Simulation summary

Calculations on Mo2TaNb2 (I4/mmm) with r2SCAN meta-GGA yield a theoretical density of 10.94 g/cm3, a ⟨dNN⟩ of 2.784 angstrom, a cell parameter a of 3.218 angstrom, a c of 16.38 angstrom and a mean distance between the tantalum site and the 8 closest atoms of 2.846 angstrom.
With r2SCAN meta-GGA, we obtain for CoCN2 (R-3m) a theoretical density of 4.623 g/cm3, a ⟨dNN⟩ of 1.431 angstrom, a cell parameter a of 2.991 angstrom, a c of 13.76 angstrom and a mean distance between the cobalt site and the 6 closest atoms of 2.027 angstrom.
With r2SCAN meta-GGA, we obtain for In2Ru2LaB (P4/mmm) a theoretical density of 8.594 g/cm3, a ⟨dNN⟩ of 2.478 angstrom, a cell parameter a of 4.307 angstrom, a c of 6.058 angstrom and a mean distance between the indium site and the 6 closest atoms of 2.802 angstrom.
Calculations on SnIrSc (F-43m) with r2SCAN meta-GGA yield a theoretical density of 9.250 g/cm3, a ⟨dNN⟩ of 2.748 angstrom, a cell parameter a of 6.346 angstrom and a mean distance between the iridium site and the 8 closest atoms of 2.748 angstrom.
With HSE06 hybrid DFT, we obtain for SnBe2GeP2As2 (C2) a theoretical density of 4.439 g/cm3, a ⟨dNN⟩ of 2.264 angstrom, a cell parameter a of 7.620 angstrom, a b-axis length of 10.84 angstrom, a c of 5.388 angstrom and a conventional-cell β of 135.0 deg.
Experimentally, ZnS (β, hexagonal 6mm, P63mc) has a density of 4.1 g/cm³ (single crystal). Calculations on ZnS (P6_222) with rev-vdW-DF2 yield a theoretical density of 4.541 g/cm3, a cell parameter a of 3.775 angstrom, a c of 8.664 angstrom and a mean distance between the zinc site and the 2 closest atoms of 2.376 angstrom.
Calculations on PtSrSO6 (P312) with r2SCAN meta-GGA yield a theoretical density of 6.103 g/cm3, a ⟨dNN⟩ of 1.807 angstrom, a cell parameter a of 4.930 angstrom, a c of 5.309 angstrom and a mean distance between the sulfur site and the 6 closest atoms of 1.681 angstrom.
With r2SCAN meta-GGA, we obtain for TlSeO3F (P2_1/m) a theoretical density of 5.981 g/cm3, a ⟨dNN⟩ of 1.875 angstrom, a cell parameter a of 4.448 angstrom, a b-axis length of 7.077 angstrom, a c of 6.273 angstrom and a conventional-cell β of 99.86 deg.
With r2SCAN meta-GGA, we obtain for Sr4Rh4PbSi3 (I4mm) a theoretical density of 5.689 g/cm3, a ⟨dNN⟩ of 2.688 angstrom, a cell parameter a of 5.914 angstrom, a c of 17.58 angstrom and a mean first-shell distance ⟨R⟩ for the Sr site of 3.440 angstrom.
With HSE06 hybrid DFT, we obtain for NaCsSe (P-6m2) a theoretical density of 3.584 g/cm3, a ⟨dNN⟩ of 3.169 angstrom, a cell parameter a of 4.895 angstrom, a c of 5.244 angstrom and a mean distance between the selenium site and the 3 closest atoms of 2.826 angstrom.
Calculations on Rh3PtCa2 (R-3m) with r2SCAN meta-GGA yield a theoretical density of 9.075 g/cm3, a ⟨dNN⟩ of 2.811 angstrom, a cell parameter a of 5.308 angstrom, a c of 13.14 angstrom and a mean distance between the rhodium site and the 6 closest atoms of 2.660 angstrom.
Calculations on ZnMgC2N4 (R-3m) (2 + 2 superlattice) with r2SCAN meta-GGA yield a theoretical density of 3.289 g/cm3, a ⟨dNN⟩ of 1.466 angstrom, a cell parameter a of 3.248 angstrom, a c of 56.30 angstrom, an average distance between Mg and its 6 nearest neighbours of 2.189 angstrom and an average distance between Zn and its 6 nearest neighbours of 2.178 angstrom.